Computed values

Calculations on Ca2Co3Ir2B4 [Fmmm] with r2SCAN yield a field gradient Vzz (Ir) of 23.4 ×10²¹ V/m² and a field gradient's asymmetry (Ir) of 0.17. Calculations on orthorhombic SrAgAuZn2 [Imm2, No. 44] with r2SCAN yield a field gradient Vzz (Au) of -16.2 ×10²¹ V/m², a field gradient's asymmetry (Au) of 0.27, a quadrupole coupling size (Au) of 214 MHz and a highest NQR line (Au) of 108 MHz. With r2SCAN, we obtain for tetragonal MnRuIr2 [P4/mmm, No. 123] a field gradient Vzz (Ir) of -7.74 ×10²¹ V/m² and a field gradient's asymmetry (Ir) of 0.60. With r2SCAN, we obtain for MgIrSn [Pnma] a field gradient Vzz (Ir) of 8.59 ×10²¹ V/m² and a field gradient's asymmetry (Ir) of 0.53. Calculations on trigonal Ba6AgP2 [P-31m, No. 162] with r²SCAN+rVV10 yield a field gradient Vzz (P) of 0.38 ×10²¹ V/m² and a field gradient's asymmetry (P) of 0.00. Calculations on monoclinic La4AuIn [P2_1/m, No. 11] with r2SCAN yield a field gradient Vzz (Au) of 33.2 ×10²¹ V/m², a field gradient's asymmetry (Au) of 0.32, a quadrupole coupling size (Au) of 440 MHz and a highest NQR line (Au) of 224 MHz. With r2SCAN, we obtain for MgIr2Ga [P4/mmm] a field gradient Vzz (Ir) of -1.16 ×10²¹ V/m² and a field gradient's asymmetry (Ir) of 0.00. Calculations on SrGeIrO6 [P-31c] with r2SCAN yield a field gradient Vzz (Ir) of 5.26 ×10²¹ V/m², a field gradient's asymmetry (Ir) of 0.18, a quadrupole coupling size (Ir) of 104 MHz and a highest NQR line (Ir) of 52.2 MHz. With r2SCAN, we obtain for Ca2Hg [Pnma] a field gradient Vzz (Hg) of -11.4 ×10²¹ V/m², a field gradient's asymmetry (Hg) of 0.79, a quadrupole coupling size (Hg) of 107 MHz and a highest NQR line (Hg) of 58.5 MHz. Calculations on MgAu6Zn8 [R-3] with r2SCAN yield a field gradient Vzz (Au) of -10.2 ×10²¹ V/m² and a field gradient's asymmetry (Au) of 0.33. Calculations on Ba2SrAu6 [P6/mmm] with r2SCAN yield a field gradient Vzz (Au) of 26.8 ×10²¹ V/m², a field gradient's asymmetry (Au) of 0.12, a quadrupole coupling size (Au) of 355 MHz and a highest NQR line (Au) of 178 MHz. Calculations on tetragonal ScAuGa2 [P4/mmm, No. 123] with r2SCAN yield a field gradient Vzz (Au) of 3.66 ×10²¹ V/m² and a field gradient's asymmetry (Au) of 0.00.